Computed values

DFT (PBEsol) predicts that Ca$_{3}$Pd (Pnma, orthorhombic) (r2SCAN-relaxed structure, c < a < b) has a v$_{F}$ (Fermi-surface average) of 3.81 ×10⁵ m/s.

r2SCAN meta-GGA gives monoclinic niobium ditelluride (r2SCAN-relaxed structure, b < c < a) (remark: without dispersion, so weakly bound layers or chains may lie too far apart) a v$_{F}$ (Fermi-surface average) of 3.54 ×10⁵ m/s.